{"formula": "monoclinic HfO₂", "sg": "P2₁/c", "case": "complex of a substitutional S impurity at the O site and an O vacancy defect, charge -1, spin 1/2, on the O site with 3 Hf at a mean 2.08 Å and the O site with 3 Hf at a mean 2.08 Å, about C1 symmetry, nucleus: Hf with 6 O at 2.03 to 2.30 Å and 1 S at 3.32 Å, 3.87 Å from the atom with the most spin", "xc": "HSE", "remark": "hardly checked against measurements for such a metal; this charge is never the stable one; the orbital term is left out, and may be large; the isotropic part lacks core polarization", "¹⁷⁷Hf principal hyperfine coupling constant (smallest in magnitude) [MHz]": -27.1, "¹⁷⁷Hf HFC principal value Aii (second largest in magnitude) [MHz]": -27.6, "¹⁷⁷Hf principal hyperfine coupling constant (largest in magnitude) [MHz]": -30.7}
{"formula": "amorphous In-Ga-Zn oxide (In:Ga:Zn = 2:1:2)", "case": "O atom (bonded to 1 In and 2 Zn; 2.98 Å from the defect) at interstitial H (charge -1; as H on metal; nearest metals In at 1.8 Å, Zn at 1.9 Å, Ga at 2.7 Å, Zn at 2.8 Å and In at 3.6 Å)", "xc": "HSE06 on r2SCAN geometries", "remark": "such values missed their lab check; a learned potential made the glass; usually not the lowest form at this charge; includes a lasting rearrangement of the glass", "¹⁷O QCC (C_Q) [MHz]": 5.67}
{"formula": "NH₂NH(ad) on a Rh(211) slab preloaded with 1.7 C5H4Et groups per nm²", "case": "simulation cell of 1.78 nm² in the surface plane", "xc": "optB88-vdW//rev-vdW-DF2", "remark": "the same calculation in rev-vdW-DF2 missed its lab check on clean surfaces", "formation energy relative to NH₃(g) and H₂(g) [eV]": 0.52}
{"formula": "amorphous gallium zinc oxide with an atomic Ga:Zn ratio of 1:1", "case": "O atom (bonded to 1 Ga and 3 Zn; 2.92 Å from the defect) at interstitial H (charge -1; as a hydroxyl; nearest metals Zn at 2.2 Å, Zn at 2.5 Å, Ga at 2.7 Å, Ga at 2.8 Å and Ga at 3.0 Å)", "xc": "HSE06 on r2SCAN geometries", "remark": "such values missed their lab check; a learned potential made the glass; metals trap two of the electrons", "¹⁷O QCC (C_Q) [MHz]": 2.97}
{"formula": "the gas-phase protolysis InCp + HI → InI + CpH", "xc": "ωB97M-V//ωB97X-D3(BJ)", "ΔH_rxn at 298 K [kJ/mol]": -43.7, "Gibbs free energy of reaction at 100 °C and 1 bar [kJ/mol]": -51.8, "Gibbs free energy of reaction at 200 °C and 1 bar [kJ/mol]": -53.7, "Gibbs free energy of reaction at 300 °C and 1 bar [kJ/mol]": -55.4, "Gibbs free energy of reaction at 400 °C and 1 bar [kJ/mol]": -57.1}
{"formula": "GeS₂ in the amorphous state", "case": "one triplet O2 molecule, at rest in the lowest-energy site of one cell, centered 2.77 Å from the nearest atom of the pristine glass, shortest contact O–S 3.29 Å", "xc": "r2SCAN+rVV10", "remark": "a learned potential made the glass; the search can miss sites where the gas takes an electron or reacts", "net charge of the molecule from Bader analysis [e]": -0.05, "guest-to-free-molecule spin moment ratio": 0.98, "molecular bond length d [angstrom]": 1.227, "max. atomic displ. (host atoms) [angstrom]": 1.08, "ΔE_strain of the amorphous host [eV]": 0.02}
{"formula": "α-Al₂O₃", "case": "substitutional Bi impurity at the Al site, charge +1, spin 1/2, about C3 symmetry, nucleus: Al with 6 O at 1.80 to 1.98 Å, 2.96 Å from the atom with the most spin, mean of 3 alike", "xc": "PBEsol on HSE06 geometries", "remark": "the isotropic part lacks core polarization", "isotropic ²⁷Al HFCC [MHz]": -4.28, "b(²⁷Al) = (A∥ − A_iso)/2 [MHz]": 0.29}
{"formula": "(001) superlattice composed of the perovskites SrTiO₃ and SrHfO₃", "case": "3:1 layering, zero stress, Pc, pc axes labelled a ≤ b", "xc": "PBEsol on r2SCAN+rVV10 geometries", "remark": "not checked against measurements; its symmetry isn't settled", "mean Z*aa(Hf) [e]": 5.80, "mean Born effective charge Z*bb of Hf [e]": 5.80, "average Born effective charge of Hf along the c axis [e]": 6.96, "mean Z*aa(O) [e]": -2.98, "mean Born effective charge Z*bb of O [e]": -2.98, "average Born effective charge of O along the c axis [e]": -3.09}
{"formula": "HfO₂:Ho (Pca2₁, 6.25% cation-site substitution, 1.56% of O sites vacant for charge balance)", "case": "mechanically free, single Hf₃₀Ho₂O₆₃ SQS, monodomain, long axis as 1, polarization as 3, sign of P taken from the fluorite reference", "xc": "DFT-LDA", "remark": "not checked against measurements", "elastic stiffness constant C11 [GPa]": 408, "elastic stiffness constant C22 [GPa]": 399, "elastic stiffness constant C33 [GPa]": 390, "elastic stiffness constant C23 [GPa]": 137, "elastic stiffness constant C13 [GPa]": 134, "elastic stiffness constant C12 [GPa]": 168}
{"formula": "clean Ir(111) single-crystal surface", "case": "ordered monolayer of the phosphonic acid C6H7O3P (R-PO(OH)2 → RPO3H* + ½ H2, R = phenyl)", "xc": "r2SCAN+rVV10 on rev-vdW-DF2 geometries", "remark": "not checked against measurements; a thicker slab probably binds a little more strongly; a small difference, which magnifies errors", "grafting energy per additional molecule between grafting densities of 3.93 and 4.49 nm⁻² (negative = favourable) [eV]": -1.7, "grafting energy per additional molecule between grafting densities of 4.49 and 5.24 nm⁻² (negative = favourable) [eV]": -2.1}
{"formula": "gas-to-solid reaction forming one NiSi₂(s) from Ni(CH₂CHCH₂)₂(g) and 4 SiH₂I₂(g), with 2 SiI₄(g), 2 CH₃CHCH₂(g) and 3 H₂(g) as by-products", "xc": "optB88-vdW//rev-vdW-DF2", "remark": "this method missed its lab check, putting depositions too far uphill", "electronic energy of reaction [eV]": -2.79, "reaction Gibbs energy at 200 °C with all gaseous species at partial pressures of 1 bar [eV]": -3.57, "reaction Gibbs energy at 300 °C with all gaseous species at partial pressures of 1 bar [eV]": -3.75, "reaction Gibbs energy at 400 °C with all gaseous species at partial pressures of 1 bar [eV]": -3.93}
{"formula": "α-cristobalite SiO₂(101) surface with 4.9 single silanol groups per nm²", "case": "C atom (in C3H9O4Si; bonded to 3 H and O) of the adsorbed product of the step O-SiHMe(OEt)* + O3 → O-SiH(OEt)(OOOMe)* (earlier: SiHMe(OEt)2 binds at O-H and loses OEt as EtOH), adsorbed at a surface density of 0.61 × 10¹⁴ per cm²", "xc": "r2SCAN+rVV10", "remark": "the product may have lower forms", "length of the C–H bond [angstrom]": 1.09, "length of the C–O bond [angstrom]": 1.43, "height relative to the topmost heavy atom of the surface before adsorption [angstrom]": 1.7}
{"formula": "self-trapped holes (a peroxide at charge +2) in amorphous In-Ga oxide (In:Ga = 1:5)", "case": "on atoms within a few Å of an O site at the top of the valence band, originally bonded to Ga at 1.77 Å, Ga at 1.78 Å, Fermi level at the conduction band minimum, against the perfect film", "xc": "DD-PBE0", "remark": "a learned potential made the glass; not checked against measurements, and a related check on crystals missed; one site in one model", "charged-state formation energy (q = +2) [eV]": 5.07}
{"formula": "gas-phase AlHCl₂···BH₃ adduct formed prior to ligand exchange to AlH₂Cl and BH₂Cl", "case": "total electron spin 0", "xc": "PBE0-D3(BJ)//ωB97X-D3(BJ)", "remark": "not checked against measurements", "H − H(separated reactants) at 298 K [kJ/mol]": -166.1}
{"formula": "zinc-blende ZnSe", "sg": "F-43m", "case": "substitutional Pt impurity at the Zn site", "xc": "r²SCAN", "remark": "the spin is unsure", "number of unpaired electrons (q = 0)": 2, "number of unpaired electrons (q = -1)": 1, "number of unpaired electrons (q = -2)": 0.0, "m_loc(Pt), q = 0, PAW-sphere projection [Bohr magnetons]": 0.93, "m_loc(Pt), q = -1, PAW-sphere projection [Bohr magnetons]": 0.55}
{"formula": "wurtzite AlN", "sg": "P6₃mc", "case": "substitutional Ta impurity at the Al site, charge -1, spin 3/2, about Cs symmetry, nucleus: Al with 4 N at 1.86 to 1.95 Å, 2.93 Å from the atom with the most spin, mean of 2 alike", "xc": "HSE", "remark": "sensitive to the k-mesh", "²⁷Al nuclear quadrupole coupling constant (NQCC) [MHz]": -4.86, "quadrupolar asymmetry parameter ηQ": 0.06, "atomic spin population (Voronoi partitioning) [electrons]": 0.140, "local s-channel spin population (PAW-sphere projection) [electrons]": 0.001, "net p-electron spin within the atom's projector augmented-wave sphere [electrons]": 0.015, "d-projected spin magnetization within the atom's PAW sphere [electrons]": 0.017}
{"formula": "W replacing In near the interface of an amorphous HfO₂ layer on amorphous In₃GaZn₂O₈", "case": "6-coordinated site (all O) in amorphous In₃GaZn₂O₈, 0.7 Å away from interface 2", "xc": "HSE", "remark": "one site in one model; one charge is only metastable; the glass itself may hold the carrier; includes a wider rearrangement of the stack; not converged with the cell's size", "ε(+3/+1) − E_VBM, a-In₃GaZn₂O₈ [eV]": 3.04, "depth of the (+3/+1) defect level below the conduction band edge of amorphous In₃GaZn₂O₈ [eV]": -0.78, "ε(+3/+1) − E_VBM, a-HfO₂ [eV]": 3.04, "depth of the (+3/+1) defect level below the conduction band edge of amorphous HfO₂ [eV]": 2.52}
{"formula": "SiCl₂F₂* on Si-terminated HfSi(210) (cell axes b < c < a)", "xc": "optB88-vdW//rev-vdW-DF2", "remark": "the same calculation in rev-vdW-DF2 missed its lab check", "chemisorption or physisorption energy (negative if bound) [eV]": -0.63, "E_form using HF, SiH₄, HCl and H₂ gases as references [eV]": -4.92}
{"formula": "Al(C₂H₅)* + H* → Al* + C₂H₆* on Al/Ru-terminated RuAl(110)", "xc": "harmonic transition-state theory on r2SCAN+rVV10//rev-vdW-DF2", "remark": "the same calculation in rev-vdW-DF2 missed its lab check on barriers; the slab's lower magnetic state isn't used", "lg(kf/s⁻¹) at 200 °C, site-normalised, unit coverages": -5.9, "lg(kf/s⁻¹) at 300 °C, site-normalised, unit coverages": -2.5, "lg(kf/s⁻¹) at 400 °C, site-normalised, unit coverages": -0.2, "log10 of the reverse rate constant in s⁻¹ at 300 °C, per site at unit coverages": 2.2}
{"formula": "gas-phase cleavage of SnH₃(NiPr₂)⁺ into SnH₃ and the rearranged NiPr₂⁺ cation", "xc": "ωB97M-V//ωB97X-D3(BJ)", "remark": "not checked against measurements", "reaction energy for dissociation at 0 K [eV]": -0.04}
{"formula": "gaseous ICN", "case": "name: cyanogen iodide", "xc": "binary-encounter-Bethe (BEB) theory on G0W0 levels//ωB97X-D3(BJ)", "remark": "this method missed its lab check", "maximum of the total ionization cross section σ_ion(E) for electron collisions [Å²]": 7.88}
{"formula": "zinc-blende GaAs", "case": "complex of a substitutional Si impurity at the As site and an As vacancy defect, net spin moment: 0 μB for charge 0, 1 μB for charge -1", "xc": "r2SCAN + one-dimensional multiphonon theory with HSE06 coupling", "remark": "one charge is never the lowest (negative U); such values missed their lab check badly, and real capture can be far faster", "direct multiphonon electron capture cross-section at 300 K, charge state 0 [cm²]": 1.3e-16}
{"formula": "N_S in free-standing monolayer 1T-SnS₂", "xc": "r2SCAN+rVV10", "remark": "such values missed their lab check", "charge-state transition level (2+/0) referenced to the VBM [eV]": -0.13, "charge-state transition level (2+/0) under the CBM [eV]": 2.08, "(+2/0) charge transition level relative to the vacuum level [eV]": -7.24}
{"formula": "amorphous indium zinc oxide with an atomic In:Zn ratio of 1:5", "case": "Zn atom (bonded to 4 O; 2.99 Å from the defect) at interstitial H (charge -1; as H on metal; nearest metals In at 1.8 Å, Zn at 1.8 Å, Zn at 2.8 Å, Zn at 2.9 Å and Zn at 3.0 Å)", "xc": "r²SCAN", "remark": "not checked against measurements; a learned potential made the glass; usually not the lowest form at this charge; without the cell's charged background, about 0.2 eV higher per unit of positive charge; with the core hole its sign may differ", "initial-state ΔBE(Zn 1s) vs. the Zn mean in the defect-free film [eV]": -0.28, "Zn 1s binding energy shift without final-state effects, relative to the same atom in the absence of the defect [eV]": -0.05}
{"formula": "the gas-phase abstraction Co(tmeda)Cl2 + O → Co(CH3N(CH2)CH2CH2N(CH3)CH3)Cl2 + OH", "case": "tmeda: tetramethylethylenediamine", "xc": "PW6B95-D3(BJ)//ωB97X-D3(BJ)", "remark": "the same calculation in ωB97M-V missed its lab check on activation energies; the saddle lies below the separated products; a far lower saddle may exist", "ΔH_act at 298 K (quartet PES, separated reactants as zero) [kJ/mol]": -77.5}
{"formula": "the gas-phase protolysis MoH(O)2I + H2 → MoH2(O)2 + HI", "xc": "collision-limit rate theory on r2SCAN-D4//ωB97X-D3(BJ)", "remark": "the same calculation in ωB97M-V missed its lab check on rates; no saddle was found, and the real rate may be far lower", "log10 k∞ at 100 °C (upper limit, k∞ in cm³ molecule⁻¹ s⁻¹)": -29.3, "log10 k∞ at 200 °C (upper limit, k∞ in cm³ molecule⁻¹ s⁻¹)": -25.0, "log10 k∞ at 300 °C (upper limit, k∞ in cm³ molecule⁻¹ s⁻¹)": -22.1, "log10 k∞ at 400 °C (upper limit, k∞ in cm³ molecule⁻¹ s⁻¹)": -20.1}
{"formula": "SiO₂/Si(001) interface (model 2)", "case": "Si dangling bond (backed by three Si, a model of the Pb1 centre) near the interface, 1.1 Å into the Si from interface 2, total charge 0, reaction: Si• + H2O → Si-OH + H", "xc": "HSE", "remark": "one path at one site in one model; the released atom ends up bonded, not free; not checked against measurements", "initial-state energy relative to the isolated neutral dangling bond and gas-phase H₂O [eV]": 0.25, "energy of the transition state with respect to the neutral dangling bond plus free H₂O [eV]": 1.14, "energy change from the isolated neutral dangling bond and gaseous H₂O to the final state [eV]": 0.42}
{"formula": "short-circuited CoSi₂/o-Hf₀.₅Zr₀.₅O₂/CoSi₂ heterostructure (polar Pca2_1 phase, Si-terminated electrodes, all layers (001)-oriented)", "case": "film: 8 cation layers of ordered alloy, electrodes: fluorite-type CoSi₂ strained to film, model: abrupt and single-domain, polarization reference: cubic fluorite", "xc": "TASK on r2SCAN+rVV10 geometries", "remark": "the same calculation in r2SCAN+rVV10 missed its lab check; the electrode is strained by up to 5.1%; includes any change in the interface's bonding", "n-type SBH difference between polarization states (away from minus toward the electrode) [eV]": 0.00}
{"formula": "gaseous Si(NiPr2)", "case": "name: (diisopropylamido)silicon", "xc": "binary-encounter-Bethe (BEB) theory on Hartree-Fock orbitals with an ωB97M-V threshold", "remark": "this method missed its lab check", "maximum of the total ionization cross section σ_ion(E) for electron collisions [Å²]": 21.6}
{"formula": "diamond cubic Si", "case": "complex of substitutional Zn and an interstitial Na atom, 0 charge state, S = 1/2, symmetry close to Cs", "xc": "r2SCAN on HSE06 geometries", "remark": "probably depends on the cell's size", "spin population summed over all Na atoms [electrons]": 0.01, "spin population summed over all Si atoms [electrons]": 0.91, "spin population summed over all Zn atoms [electrons]": 0.08}
{"formula": "TiN", "sg": "Fm-3m", "case": "random substitution of nitrogen by sulfur, N-site fraction 24%, overall site fraction 12.0/100", "xc": "GGA-PBEsol", "smallest nearest-neighbour separation between sulfur atoms [angstrom]": 2.82, "d_min(S–N) [angstrom]": 2.88, "d_min(S–Ti) [angstrom]": 2.23, "smallest nearest-neighbour separation between nitrogen atoms [angstrom]": 2.90, "d_min(N–Ti) [angstrom]": 1.94, "smallest nearest-neighbour separation between titanium atoms [angstrom]": 2.55}
{"formula": "4H-SiC", "sg": "P6₃mc", "case": "complex of a substitutional P impurity at the Si site and a substitutional vanadium impurity at the Si site, 4H polytype, charge +1, spin 1/2, on the quasi-cubic site of Si and the quasi-cubic site of Si, about C1 symmetry, nucleus: V with 4 C at 1.95 to 2.00 Å, part of the defect and with the most spin", "xc": "r2SCAN on HSE06 geometries", "atomic spin population (Voronoi partitioning) [electrons]": 0.973}